PBE0-D3(BJ)//ωB97X-D3(BJ) run on gas-phase ion-pair formation e⁻ + AlCl(OtBu) → Al(OtBu)⁺ + Cl⁻ + e⁻ (remark: not checked against measurements) finished: thermochemical threshold at 0 K = 7.98 eV
DFT-r2SCAN run on alpha-quartz silicon dioxide [P3_221, no. 154], oxygen-site selenium (Se_O), net charge 0 e finished: avg. Bader charge (2 Si sites, 2.2 Å from defect center) = 3.06 e, Bader charge of one O atom 2.9 Å from the defect center = -1.62 e, Bader charge of one O atom 3.0 Å from the defect center = -1.62 e, avg. Bader charge (4 O sites, 3.1 Å from defect center) = -1.62 e, avg. Bader charge (3 O sites, 3.2 Å from defect center) = -1.62 e, Bader charge of one Si atom 3.2 Å from the defect center = 3.23 e
DFT-r2SCAN run on an extra Ni atom in amorphous Si3N4, charge +1, mean over cells (remark: not checked against measurements; a learned potential made the glass; the guest binds to a flaw of the glass in some cells; a lower path may be missing) finished: ΔE‡ for 10 Å migration from the lowest-energy site = 2.43 eV
HSE06-D3//r2SCAN+rVV10 run on N,N'-dimethyl-2,4-pentanediimine (enamine) adsorbed on hydroxylated α-Al2O3(0001), with 15.3 bridging OH per nm², adsorbed without dissociation, 0.73/nm² (remark: not checked against measurements) finished: binding energy to the surface (negative if bound) = -1.17 eV
PBEsol + Landauer transport run on boundary in a bicrystal of WC-type TaN twinned on (30-31) (remark: the same calculation in r2SCAN missed its lab check on pure metals' clean boundaries; sensitive to the cell, as the crystal has few channels) finished: AR = 99.0 fΩ m², ⟨R⟩, average electron reflection probability = 81.5 %, Landauer conductance per unit area = 0.008232 ×10¹⁵ S/m²
ωB97M-V/C-PCM//B3LYP-D4 run on aqueous reaction H3PO4 + Ga(OH)2(OGa(OH)2(H2O))(H2O) → P(O)(OH)2(OGa(OH)2(H2O)) + Ga(OH)3(H2O), non-ionized species at 1 mol·L⁻¹ in pure water, solvent not modeled explicitly (remark: checked against only a few measurements) finished: ΔG_rxn at 25 °C = 5.4 kJ mol⁻¹
PBEsol ΔSCF on r2SCAN+rVV10 geometries run on Ru(0001)-(2×2) with 0.25 ML of O in hcp sites, C atom (bonded to 3 H and N; one of 8 alike) of intact adsorbed Mo(NMe2)4, 0.99 nm⁻² coverage (remark: its lab check passed, but had no case like this; partly dissociated, with a bond stretched by over 18%) finished: EB(C 1s) (EF = 0, calibrated to one experimental line) = 284.90 eV
DFT-PBEsol run on niobium trialuminide (Al3Nb) [I4/mmm, no. 139], random distribution of aluminum vacancies, D0₂₂ structure, 3.1 defects per 100 lattice sites, i.e. 4% of the Al sublattice finished: rms displacement u_rms of atoms from their lattice sites = 0.06 Å, largest principal strain against the perfect crystal at equal volume (in any cell, uncertain by up to 2 points) = 0.9 %